Simulation summary

Task: estimate the HSE result for Mo-site Y paired with a neighbouring S vacancy in free-standing ML 2H-MoS₂ (remark: such sites, shapes and spins missed their lab check).
Answer: distance from the Y atom to its nearest neighbour, S (charge -2) 2.57 Å and Bader charge of the Y atom (charge -2) 1.75 e